Calculated properties

Compound	Case	Theory	Remark	Result
amorphous oxide with a metal composition of In:Ga:Zn = 2:1:2	O atom (neighbours Zn at 2.00 Å (which has 4 O), In at 2.05 Å (6 O), In at 2.09 Å (5 O)), pristine, quenched model 3, 1 eV broadening, energies calibrated against the measured ZnO peak	r2SCAN with half a core hole	such values missed their lab check; a learned potential made the glass	photon energy at which the O K-edge absorption cross section first reaches 0.25 Mb 530.65 eV; O K-edge XAS centroid (528–548 eV) 538.51 eV; location of the 1st of 3 maxima in the O K-edge absorption cross-section 533.2 eV; energy of the 2nd of 3 peaks in the O K-edge XANES 538.3 eV; O K-edge XANES peak position (peak 3 of 3) 546.0 eV
non-crystalline In2O3	O atom (neighbours In at 2.08 Å (which has 5 O), In at 2.14 Å (5 O), In at 2.23 Å (5 O), In at 2.26 Å (6 O)), pristine, quenched model 3, 1 eV broadening, energies calibrated against the measured ZnO peak	r2SCAN with a full core hole	such values missed their lab check; a learned potential made the glass	photon energy at which the O K-edge absorption cross section first reaches 0.25 Mb 531.68 eV; O K-edge XAS centroid (528–548 eV) 538.27 eV; location of the 1st of 3 maxima in the O K-edge absorption cross-section 533.2 eV; energy of the 2nd of 3 peaks in the O K-edge XANES 538.7 eV; O K-edge XANES peak position (peak 3 of 3) 546.6 eV
amorphous oxide with a metal composition of In:Ga:Zn = 3:1:2	O atom (of a hydroxyl; neighbours In at 2.32 Å (which has 6 O), In at 2.34 Å (6 O), In at 2.36 Å (6 O); H at 0.972 Å; 0.97 Å from the defect) at interstitial H (charge +1; as a hydroxyl; nearest metals In at 2.6 Å, In at 2.6 Å, In at 2.7 Å, In at 3.1 Å and In at 3.3 Å), convolved with a 1 eV broadening function, energies calibrated on the observed peak of ZnO	r2SCAN with a full core hole	such values missed their lab check; a learned potential made the glass	photon energy at which the O K-edge absorption cross section first reaches 0.25 Mb 533.08 eV; O K-edge XAS centroid (528–548 eV) 538.62 eV; location of the 1st of 3 maxima in the O K-edge absorption cross-section 535.1 eV; energy of the 2nd of 3 peaks in the O K-edge XANES 538.5 eV; O K-edge XANES peak position (peak 3 of 3) 540.6 eV
In-Zn-O in the amorphous phase (In:Zn at. ratio 1:3)	O atom (neighbours Zn at 1.91 Å (which has 3 O), Zn at 2.00 Å (4 O), Zn at 2.01 Å (4 O), In at 2.14 Å (5 O); 3.08 Å from the defect) at an O vacancy (charge +2; the missing O was bonded to 2 In and 2 Zn; nearest metals In at 2.2 Å, Zn at 2.5 Å, Zn at 2.5 Å, In at 2.7 Å and In at 3.2 Å), convolved with a 1 eV broadening function, energies calibrated on the observed peak of ZnO	r2SCAN with half a core hole	such values missed their lab check; a learned potential made the glass	photon energy at which the O K-edge absorption cross section first reaches 0.25 Mb 531.65 eV; O K-edge XAS centroid (528–548 eV) 538.83 eV; location of the 1st of 3 maxima in the O K-edge absorption cross-section 533.8 eV; energy of the 2nd of 3 peaks in the O K-edge XANES 540.2 eV; O K-edge XANES peak position (peak 3 of 3) 542.1 eV
amorphous oxide with a metal composition of In:Ga:Zn = 1:3:6	O atom (neighbours Ga at 1.85 Å (which has 4 O), Ga at 1.85 Å (4 O), Zn at 2.02 Å (3 O); 3.46 Å from the defect) at an O vacancy (charge 0; the missing O was bonded to 1 Ga and 2 Zn; nearest metals Ga at 1.5 Å, Zn at 1.6 Å, Zn at 2.6 Å, Ga at 2.9 Å and Zn at 3.7 Å), convolved with a 1 eV broadening function, energies calibrated on the observed peak of ZnO	r2SCAN with a full core hole	such values missed their lab check; a learned potential made the glass; includes a lasting rearrangement of the glass	photon energy at which the O K-edge absorption cross section first reaches 0.25 Mb 532.32 eV; O K-edge XAS centroid (528–548 eV) 538.79 eV; location of the 1st of 4 maxima in the O K-edge absorption cross-section 534.5 eV; energy of the 2nd of 4 peaks in the O K-edge XANES 537.4 eV; O K-edge XANES peak position (peak 3 of 4) 542.7 eV; O K-edge XANES peak energy (peak 4 of 4) 547.2 eV
a-InGaZnO4 (low density, 5.53 g/cc)	O atom (neighbours Ga at 1.87 Å (which has 4 O), Zn at 1.88 Å (4 O), Ga at 2.07 Å (5 O), Zn at 2.20 Å (4 O)), pristine, quenched model 2, 1 eV broadening, energies calibrated against the measured ZnO peak	r2SCAN with a full core hole	such values missed their lab check; a learned potential made the glass	photon energy at which the O K-edge absorption cross section first reaches 0.25 Mb 532.41 eV; O K-edge XAS centroid (528–548 eV) 538.72 eV; location of the 1st of 2 maxima in the O K-edge absorption cross-section 536.0 eV; energy of the 2nd of 2 peaks in the O K-edge XANES 541.1 eV
In-Zn-O in the amorphous phase (In:Zn at. ratio 1:1)	O atom (neighbours Zn at 1.92 Å (which has 4 O), In at 2.15 Å (6 O), In at 2.18 Å (6 O), In at 2.26 Å (6 O)), pristine, quenched model 4, 1 eV broadening, energies calibrated against the measured ZnO peak	LAK with a full core hole on r2SCAN geometries	such values missed their lab check; a learned potential made the glass	photon energy at which the O K-edge absorption cross section first reaches 0.25 Mb 531.94 eV; O K-edge XAS centroid (528–548 eV) 538.57 eV; location of the 1st of 4 maxima in the O K-edge absorption cross-section 534.1 eV; energy of the 2nd of 4 peaks in the O K-edge XANES 538.5 eV; O K-edge XANES peak position (peak 3 of 4) 541.1 eV; O K-edge XANES peak energy (peak 4 of 4) 544.1 eV
non-crystalline Ga2O3	O atom (neighbours Ga at 1.82 Å (which has 4 O), Ga at 1.91 Å (5 O), Ga at 1.93 Å (5 O); 2.64 Å from the defect) at an O vacancy (charge +2; the missing O was bonded to 3 Ga; nearest metals Ga at 2.6 Å, Ga at 2.8 Å, Ga at 2.8 Å, Ga at 3.0 Å and Ga at 3.2 Å), convolved with a 1 eV broadening function, energies calibrated on the observed peak of ZnO	r2SCAN with a full core hole	such values missed their lab check; a learned potential made the glass	photon energy at which the O K-edge absorption cross section first reaches 0.25 Mb 532.73 eV; O K-edge XAS centroid (528–548 eV) 538.94 eV; location of the 1st of 3 maxima in the O K-edge absorption cross-section 534.7 eV; energy of the 2nd of 3 peaks in the O K-edge XANES 538.4 eV; O K-edge XANES peak position (peak 3 of 3) 544.8 eV